{"compound": "Cu2SiO3", "space_group": "P212121", "method": "hybrid DFT (HSE06)", "computed bandgap [eV]": 3.40}
{"compound": "In7GaGe7O24(CO4)", "space_group": "#1", "method": "DFT (r2SCAN)", "ρ [g/cm3]": 5.62, "decomposition energy (negative if stable) [meV per atom]": 54, "cohesive energy per atom [eV atom⁻¹]": 4.78}
{"compound": "Ta2Sb", "space_group": "P4/nmm", "method": "DFT (r2SCAN)", "formation energy [eV atom⁻¹]": -0.12}
{"compound": "LiSr4AgAs2Te2", "space_group": "#59", "method": "r2SCAN+rVV10", "volume per atom [Å³ per atom]": 29.0}
{"compound": "Ca15Mg6Sb4As2S12", "space_group": "C2/m", "method": "r2SCAN+rVV10", "magnetic moment [Bohr magnetons per atom]": 0.00}
{"compound": "Ti2NbN4", "space_group": "Cmmm", "system": "(110) surface", "method": "DFT (PBEsol)", "E_surf [J/m²]": 1.35}
{"compound": "Y5Ir3", "space_group": "#130", "system": "(211) surface", "method": "DFT (r2SCAN)", "remark": "on (211), C next to Y, H to Ir and Y", "r2SCAN CH4(g) dissociative chemisorption barrier [eV]": 0.57, "CH4 dissociation barrier relative to the adsorbed molecule at the r2SCAN level [eV]": 0.82, "r²SCAN transition state energy for dissociative chemisorption of CH4 [eV]": 0.57, "r2SCAN dissociative adsorption energy of CH4 (adjacent fragments) [eV]": -0.97}
{"compound": "Ta8NiPd", "space_group": "#123", "method": "DFT (r2SCAN)", "largest atom-resolved magnetic moment [Bohr magnetons]": 0.51, "magnetisation μ_0M [T]": 0.00, "abs((N_↑ − N_↓)/(N_↑ + N_↓)) at E_F [%]": 0.00, "E(lowest non-FM order) − E(FM) [meV per magnetic atom]": -24}
{"compound": "Cs2HfO3", "space_group": "Cmcm", "method": "DFT (r2SCAN)", "ρ [g/cm3]": 6.33, "decomposition energy (negative if stable) [meV per atom]": -71, "cohesive energy per atom [eV atom⁻¹]": 5.40}
{"compound": "Co3Be2Al", "space_group": "#164", "system": "(11-21) surface, spin-paired calculation", "method": "DFT (r2SCAN)", "E_vac − E_F [eV]": 4.49}
{"compound": "LaHfO3F", "space_group": "#7", "method": "DFT (r2SCAN)", "formation energy [eV atom⁻¹]": -3.92}
{"compound": "LiBaAgSnS4", "space_group": "I-4", "system": "(100) surface", "method": "r2SCAN+rVV10", "ionization potential (IP) [eV]": 5.90}
{"compound": "ordered TiGa0.5Al0.5", "space_group": "#123", "method": "DFT (r2SCAN)", "shear modulus [GPa]": 80, "tensile modulus [GPa]": 198}
{"compound": "Ba2Ag2O5", "space_group": "#55", "system": "(101) surface", "method": "DFT (r2SCAN)", "E_vac − E_F [eV]": 5.15}
{"compound": "TlMo(PO4)3", "space_group": "#148", "method": "DFT (r2SCAN)", "formation energy [eV atom⁻¹]": -2.03}
{"compound": "Sc2InGe2", "space_group": "P4/mbm", "system": "(310) surface", "method": "DFT (r2SCAN)", "E_surf [J/m²]": 0.80}
{"compound": "ScNiCu", "space_group": "#107", "method": "DFT (r2SCAN)", "magnetic moment [Bohr magnetons per atom]": 0.00}
{"compound": "CdI2-type HfSe2", "method": "r2SCAN+rVV10", "ρ [g/cm3]": 7.38, "decomposition energy (negative if stable) [meV per atom]": -212, "cohesive energy per atom [eV atom⁻¹]": 5.58, "measured": "density 7.46 g/cm³"}
{"compound": "TiVO4F·H2O", "space_group": "#1", "method": "r2SCAN+D4", "volume per atom [Å³ per atom]": 10.2}
{"compound": "Na4MgWN4", "space_group": "#23", "system": "(010) surface", "method": "DFT (r2SCAN)", "ionization potential (IP) [eV]": 3.35}
{"compound": "MgZnBe2Se4", "space_group": "#7", "system": "carriers: holes", "method": "hybrid DFT (HSE06)", "HSE06 hole effective mass along the lightest direction [m_0]": 0.60, "HSE06 hole effective mass along the heaviest direction [m_0]": 1.22, "assured valence-band density of states effective mass at the HSE06 level [m_0]": 0.78, "HSE06 hole complexity factor": 0.9, "assured p-type complexity factor at the HSE06 level": 0.9, "minimum vertical separation between the two highest valence bands near the VBM (HSE06) [eV]": 0.03}
{"compound": "CaYAlSiO6", "space_group": "#7", "method": "DFT (r2SCAN)", "volume per atom [Å³ per atom]": 9.7}
{"compound": "Ta7Ni18Pd3", "space_group": "Pmmn", "method": "DFT (r2SCAN)", "magnetic moment [Bohr magnetons per atom]": 0.00}
{"compound": "TlScO2", "space_group": "#166", "method": "DFT (r2SCAN)", "magnetic moment [Bohr magnetons per atom]": 0.00}